DFT results

Crystal  Case  Theory  Remark  Result
freestanding (010)-oriented HfO2 thin film 6 cation layers thick, cut from the ferroelectric orthorhombic Pca2_1 phase  polar axis c, 2×1 cell, bare, doped with 1 Al for Hf and 1 interstitial H per 53 Å² cell, dopants in the second cation layer at the face with the higher vacuum level before doping  LDA on r2SCAN+rVV10 geometries  not checked against measurements  energy to incorporate Al from α-Al₂O₃ and H2O while expelling monoclinic HfO2 -0.742 eV per Al; doping-induced change in the vacuum-level step (face with the higher undoped vacuum level minus face with the lower) -0.33 eV
freestanding ZrO2 membrane with (001) faces and 6 cation layers, derived from the monoclinic P21/c polymorph  2×1 cell, bare, doped with 2 Al for Zr and 1 O vacancy per 54 Å² cell, dopants in the outermost cation layer  PBEsol on r2SCAN+rVV10 geometries  not checked against measurements  solution energy E_sol with respect to α-alumina and monoclinic ZrO2 0.323 eV per Al; change in E_vac(dopant side) − E_vac(far side) due to doping 0.03 eV
self-supporting (101)-cut sheet of tetragonal anatase (I41/amd) TiO2 made up of 6 layers of cations  2×1 cell, bare, doped with 2 Al for Ti and 1 O vacancy per 39 Å² cell, dopants in the middle layers  PBEsol on r2SCAN+rVV10 geometries  not checked against measurements  solution energy (taking up corundum and giving off rutile TiO2) 0.884 eV per Al; absolute change in vacuum-level offset upon doping 0.15 eV